{"formula": "Fe–Cu pair (neutral atoms, isolated)", "case": "lowest-energy state found, with respect to the isolated atoms", "xc": "scalar-relativistic MP2", "remark": "not checked against measurements", "energy relative to the separated atoms at R = 0.25 Å [eV]": 8053.8, "energy relative to the separated atoms at R = 0.3 Å [eV]": 5209.9, "energy relative to the separated atoms at R = 0.35 Å [eV]": 3559.7, "energy relative to the separated atoms at R = 0.4 Å [eV]": 2485.8, "energy relative to the separated atoms at R = 0.45 Å [eV]": 1701.9, "energy relative to the separated atoms at R = 0.5 Å [eV]": 1187.8}
{"formula": "Ge–La pair (neutral atoms, isolated)", "case": "lowest-energy state found, with respect to the isolated atoms", "xc": "scalar-relativistic MP2", "remark": "not checked against measurements", "energy relative to the separated atoms at R = 2 Å [eV]": 0.625, "energy relative to the separated atoms at R = 2.2 Å [eV]": -1.706, "energy relative to the separated atoms at R = 2.4 Å [eV]": -2.235}
{"formula": "an isolated pair of neutral He and In atoms", "case": "lowest electronic state found, relative to the separate atoms", "xc": "scalar-relativistic MP2", "remark": "not checked against measurements", "energy relative to the separated atoms at R = 0.3 Å [eV]": 863.1, "energy relative to the separated atoms at R = 0.35 Å [eV]": 594.9, "energy relative to the separated atoms at R = 0.4 Å [eV]": 419.8, "energy relative to the separated atoms at R = 0.45 Å [eV]": 303.8, "energy relative to the separated atoms at R = 0.5 Å [eV]": 225.5, "energy relative to the separated atoms at R = 0.6 Å [eV]": 132.9}
{"formula": "Ne–Na pair (neutral atoms, isolated)", "case": "lowest-energy state found, with respect to the isolated atoms", "xc": "scalar-relativistic r2SCAN", "remark": "not checked against measurements", "energy relative to the separated atoms at R = 2.4 Å [eV]": 0.126, "energy relative to the separated atoms at R = 2.6 Å [eV]": 0.086, "energy relative to the separated atoms at R = 2.8 Å [eV]": 0.060}
{"formula": "an isolated pair of neutral K and Zn atoms", "case": "lowest electronic state found, relative to the separate atoms", "xc": "scalar-relativistic MP2", "remark": "not checked against measurements", "energy relative to the separated atoms at R = 0.5 Å [eV]": 1091.9, "energy relative to the separated atoms at R = 0.6 Å [eV]": 580.5, "energy relative to the separated atoms at R = 0.7 Å [eV]": 328.8, "energy relative to the separated atoms at R = 0.8 Å [eV]": 200.7, "energy relative to the separated atoms at R = 0.9 Å [eV]": 129.5, "energy relative to the separated atoms at R = 1 Å [eV]": 86.08}
{"formula": "an isolated pair of neutral O and Co atoms", "case": "lowest electronic state found, relative to the separate atoms", "xc": "scalar-relativistic CCSD(T)", "remark": "not checked against measurements", "energy relative to the separated atoms at R = 0.4 Å [eV]": 867.0, "energy relative to the separated atoms at R = 0.45 Å [eV]": 602.3, "energy relative to the separated atoms at R = 0.5 Å [eV]": 420.4, "energy relative to the separated atoms at R = 0.6 Å [eV]": 213.5, "energy relative to the separated atoms at R = 0.7 Å [eV]": 115.2, "energy relative to the separated atoms at R = 0.8 Å [eV]": 65.22}
{"formula": "an isolated pair of neutral He and Re atoms", "case": "lowest electronic state found, relative to the separate atoms", "xc": "scalar-relativistic PBE0", "remark": "not checked against measurements; lacks spin-orbit coupling, which matters here", "energy relative to the separated atoms at R = 2 Å [eV]": 0.885, "energy relative to the separated atoms at R = 2.2 Å [eV]": 0.565, "energy relative to the separated atoms at R = 2.4 Å [eV]": 0.355, "energy relative to the separated atoms at R = 2.6 Å [eV]": 0.217, "energy relative to the separated atoms at R = 2.8 Å [eV]": 0.129, "energy relative to the separated atoms at R = 3 Å [eV]": 0.073}
{"formula": "Sb + Sb system (two neutral atoms in free space)", "case": "lowest-energy state found, with respect to the isolated atoms", "xc": "scalar-relativistic PBE0", "remark": "not checked against measurements", "energy relative to the separated atoms at R = 1.4 Å [eV]": 53.99, "energy relative to the separated atoms at R = 1.5 Å [eV]": 35.54, "energy relative to the separated atoms at R = 1.6 Å [eV]": 22.98, "energy relative to the separated atoms at R = 1.8 Å [eV]": 8.250, "energy relative to the separated atoms at R = 2 Å [eV]": 1.262, "energy relative to the separated atoms at R = 2.2 Å [eV]": -1.742}
{"formula": "Hf + Hf system (two neutral atoms in free space)", "case": "lowest-energy state found, with respect to the isolated atoms", "xc": "scalar-relativistic PBE0", "remark": "not checked against measurements", "energy relative to the separated atoms at R = 0.4 Å [eV]": 9848.6, "energy relative to the separated atoms at R = 0.45 Å [eV]": 6837.5, "energy relative to the separated atoms at R = 0.5 Å [eV]": 4832.3, "energy relative to the separated atoms at R = 0.6 Å [eV]": 2473.1, "energy relative to the separated atoms at R = 0.7 Å [eV]": 1318.6, "energy relative to the separated atoms at R = 0.8 Å [eV]": 742.8}
{"formula": "C–Na pair (neutral atoms, isolated)", "case": "lowest-energy state found, with respect to the isolated atoms", "xc": "scalar-relativistic Hartree-Fock", "remark": "not checked against measurements", "energy relative to the separated atoms at R = 0.07 Å [eV]": 8670.7, "energy relative to the separated atoms at R = 0.1 Å [eV]": 5175.9, "energy relative to the separated atoms at R = 0.125 Å [eV]": 3635.9, "energy relative to the separated atoms at R = 0.15 Å [eV]": 2673.4, "energy relative to the separated atoms at R = 0.2 Å [eV]": 1601.7, "energy relative to the separated atoms at R = 0.25 Å [eV]": 1065.2}
{"formula": "Na–Tl pair (neutral atoms, isolated)", "case": "lowest-energy state found, with respect to the isolated atoms", "xc": "scalar-relativistic CCSD(T)", "remark": "not checked against measurements; lacks spin-orbit coupling, which matters here", "energy relative to the separated atoms at R = 2.6 Å [eV]": -0.299, "energy relative to the separated atoms at R = 2.8 Å [eV]": -0.601}
{"formula": "V–Rb pair (neutral atoms, isolated)", "case": "lowest-energy state found, with respect to the isolated atoms", "xc": "scalar-relativistic MP2", "remark": "not checked against measurements; less sure, as one determinant describes the pair poorly", "energy relative to the separated atoms at R = 2 Å [eV]": 2.647, "energy relative to the separated atoms at R = 2.2 Å [eV]": 1.384, "energy relative to the separated atoms at R = 2.4 Å [eV]": 0.588, "energy relative to the separated atoms at R = 2.6 Å [eV]": 0.109, "energy relative to the separated atoms at R = 2.8 Å [eV]": -0.185}
{"formula": "Zn–Zr pair (neutral atoms, isolated)", "case": "lowest-energy state found, with respect to the isolated atoms", "xc": "scalar-relativistic MP2", "remark": "not checked against measurements", "energy relative to the separated atoms at R = 0.9 Å [eV]": 201.9, "energy relative to the separated atoms at R = 1 Å [eV]": 128.0, "energy relative to the separated atoms at R = 1.1 Å [eV]": 82.70, "energy relative to the separated atoms at R = 1.2 Å [eV]": 54.11, "energy relative to the separated atoms at R = 1.3 Å [eV]": 35.70, "energy relative to the separated atoms at R = 1.4 Å [eV]": 23.80}
{"formula": "Y–I pair (neutral atoms, isolated)", "case": "lowest-energy state found, with respect to the isolated atoms", "xc": "scalar-relativistic r2SCAN", "remark": "not checked against measurements", "energy relative to the separated atoms at R = 1.4 Å [eV]": 60.51, "energy relative to the separated atoms at R = 1.5 Å [eV]": 42.48, "energy relative to the separated atoms at R = 1.6 Å [eV]": 29.18, "energy relative to the separated atoms at R = 1.8 Å [eV]": 12.33, "energy relative to the separated atoms at R = 2 Å [eV]": 3.589, "energy relative to the separated atoms at R = 2.2 Å [eV]": -0.776}
{"formula": "Ba + Ba system (two neutral atoms in free space)", "case": "lowest-energy state found, with respect to the isolated atoms", "xc": "scalar-relativistic PBE0", "remark": "not checked against measurements", "energy relative to the separated atoms at R = 2.4 Å [eV]": 3.113, "energy relative to the separated atoms at R = 2.6 Å [eV]": 1.476, "energy relative to the separated atoms at R = 2.8 Å [eV]": 0.700, "energy relative to the separated atoms at R = 3 Å [eV]": 0.314, "energy relative to the separated atoms at R = 3.25 Å [eV]": 0.071}
{"formula": "Zr–Hg pair (neutral atoms, isolated)", "case": "lowest-energy state found, with respect to the isolated atoms", "xc": "scalar-relativistic PBE0", "remark": "not checked against measurements", "energy relative to the separated atoms at R = 0.35 Å [eV]": 10753.3, "energy relative to the separated atoms at R = 0.4 Å [eV]": 7404.5, "energy relative to the separated atoms at R = 0.45 Å [eV]": 5181.2, "energy relative to the separated atoms at R = 0.5 Å [eV]": 3686.9, "energy relative to the separated atoms at R = 0.6 Å [eV]": 2012.6, "energy relative to the separated atoms at R = 0.7 Å [eV]": 1177.6}